According to DFT (r2SCAN), cubic calcium scandium oxide (CaSc2O4) (Fd-3m) (calculated at 300 K) has a frequency below which heat is carried (50%) of 84 cm-1 and a frequency below which heat is carried (90%) of 239 cm-1. According to DFT (r2SCAN), C40 CrSi2 (P6222) (at 600 K) has a frequency below which heat is carried (50%) of 175 cm-1 and a frequency below which heat is carried (90%) of 344 cm-1. According to DFT (r2SCAN), trigonal Sm2O2Se (P-3m1) (calculated at 300 K) has a frequency below which heat is carried (50%) of 79 cm-1 and a frequency below which heat is carried (90%) of 132 cm-1. According to r²SCAN+U, monoclinic NaMnSi2O6 (C2/c) (calculated at 300 K) has a frequency below which heat is carried (50%) of 82 cm-1 and a frequency below which heat is carried (90%) of 282 cm-1. At the r²SCAN+rVV10 level, orthorhombic rubidium terbium zinc telluride (RbTbZnTe3) (Cmcm) (calculated at 300 K) shows a frequency below which heat is carried (50%) of 33 cm-1 and a frequency below which heat is carried (90%) of 83 cm-1. According to DFT (r2SCAN), monoclinic Hf2TiNi2Rh2As4 (Pm) (calculated at 600 K) has a frequency below which heat is carried (50%) of 47 cm-1 and a frequency below which heat is carried (90%) of 87 cm-1. According to r²SCAN+rVV10, rhombohedral AlSiSe (R-3m) (calculated at 300 K) has a frequency below which heat is carried (50%) of 65 cm-1 and a frequency below which heat is carried (90%) of 164 cm-1. According to DFT (r2SCAN), tetragonal manganese aluminum silicide (MnAlSi) (I4mm) (calculated at 600 K) has a frequency below which heat is carried (50%) of 194 cm-1 and a frequency below which heat is carried (90%) of 339 cm-1. According to DFT (r2SCAN), monoclinic strontium ruthenium nitride (SrRuN3) (P2/m) (calculated at 600 K) has a frequency below which heat is carried (50%) of 57 cm-1 and a frequency below which heat is carried (90%) of 210 cm-1. According to r²SCAN+U, tetragonal bismuth nickel tantalum oxide (BiNiTaO6) (P42nm) (calculated at 300 K) has a frequency below which heat is carried (50%) of 61 cm-1 and a frequency below which heat is carried (90%) of 181 cm-1. According to DFT (r2SCAN), In(IO3)3 (P63) (at 600 K) has a frequency below which heat is carried (50%) of 28 cm-1 and a frequency below which heat is carried (90%) of 201 cm-1. At the r²SCAN+rVV10 level, cubic strontium gold arsenide (Sr2AuAs) (Fm-3m) (calculated at 300 K) shows a frequency below which heat is carried (50%) of 78 cm-1 and a frequency below which heat is carried (90%) of 128 cm-1. At the DFT (r2SCAN) level, D024 TiNi3 (calculated at 300 K) shows a frequency below which heat is carried (50%) of 131 cm-1 and a frequency below which heat is carried (90%) of 214 cm-1. According to DFT (r2SCAN), orthorhombic barium copper cobalt selenide (BaCu2CoSe4) (Ama2) (calculated at 300 K) has a frequency below which heat is carried (50%) of 29 cm-1 and a frequency below which heat is carried (90%) of 76 cm-1. At the r²SCAN+rVV10 level, defect chalcopyrite ZnAl2Te4 (calculated at 300 K) shows a frequency below which heat is carried (50%) of 35 cm-1 and a frequency below which heat is carried (90%) of 75 cm-1. At the r²SCAN+rVV10 level, tetragonal ordered AgIn0.5Al0.5Te2 (I-4) (calculated at 300 K) shows a frequency below which heat is carried (50%) of 17 cm-1 and a frequency below which heat is carried (90%) of 57 cm-1. At the DFT (r2SCAN) level, Ti2InN MAX phase (calculated at 300 K) shows a frequency below which heat is carried (50%) of 106 cm-1 and a frequency below which heat is carried (90%) of 217 cm-1. According to DFT (r2SCAN), Al2AsP (I-42d) (at 300 K) has a frequency below which heat is carried (50%) of 64 cm-1 and a frequency below which heat is carried (90%) of 145 cm-1. According to DFT (r2SCAN), cubic hafnium nickel germanide (HfNiGe) (F-43m) (calculated at 300 K) has a frequency below which heat is carried (50%) of 61 cm-1 and a frequency below which heat is carried (90%) of 113 cm-1. According to DFT (r2SCAN), double perovskite Ba2MgMoO6 (calculated at 300 K) has a frequency below which heat is carried (50%) of 60 cm-1 and a frequency below which heat is carried (90%) of 239 cm-1. According to DFT (r2SCAN), Th2N2S (P-3m1) (at 600 K) has a frequency below which heat is carried (50%) of 64 cm-1 and a frequency below which heat is carried (90%) of 138 cm-1. At the r²SCAN+U+rVV10 level, Sr3Fe2O5Br2 (I4/mmm) (at 300 K) shows a frequency below which heat is carried (50%) of 68 cm-1 and a frequency below which heat is carried (90%) of 313 cm-1. According to DFT (r2SCAN), monoclinic scandium gallium aluminum oxide (ScGa2AlO6) (C2/c) (calculated at 600 K) has a frequency below which heat is carried (50%) of 77 cm-1 and a frequency below which heat is carried (90%) of 238 cm-1. According to DFT (r2SCAN), hexagonal Ba3Sc2TeO9 (P63mc) (calculated at 300 K) has a frequency below which heat is carried (50%) of 60 cm-1 and a frequency below which heat is carried (90%) of 287 cm-1. At the DFT (r2SCAN) level, trigonal strontium tantalum oxide (Sr5Ta4O15) (P-3c1) (calculated at 600 K) shows a frequency below which heat is carried (50%) of 64 cm-1 and a frequency below which heat is carried (90%) of 277 cm-1. According to DFT (r2SCAN), monoclinic FeGe (calculated at 600 K) has a frequency below which heat is carried (50%) of 75 cm-1 and a frequency below which heat is carried (90%) of 208 cm-1. According to r²SCAN+U, orthorhombic LuFeO3 (calculated at 600 K) has a frequency below which heat is carried (50%) of 59 cm-1 and a frequency below which heat is carried (90%) of 293 cm-1. According to DFT (r2SCAN), orthorhombic lanthanum platinum oxide (LaPtO3) (Pbcm) (calculated at 600 K) has a frequency below which heat is carried (50%) of 52 cm-1 and a frequency below which heat is carried (90%) of 224 cm-1. According to DFT (r2SCAN), trigonal intermetallic Ni2In3 (P-3m1) (calculated at 300 K) has a frequency below which heat is carried (50%) of 57 cm-1 and a frequency below which heat is carried (90%) of 138 cm-1. At the r²SCAN+rVV10 level, KInTe2 (I4/mcm) (at 300 K) shows a frequency below which heat is carried (50%) of 34 cm-1 and a frequency below which heat is carried (90%) of 96 cm-1. According to DFT (r2SCAN), triclinic rubidium lead oxide (Rb4PbO4) (P-1) (calculated at 300 K) has a frequency below which heat is carried (50%) of 26 cm-1 and a frequency below which heat is carried (90%) of 87 cm-1. According to DFT (r2SCAN), AgScW2O8 (C2/c) (at 600 K) has a frequency below which heat is carried (50%) of 57 cm-1 and a frequency below which heat is carried (90%) of 649 cm-1.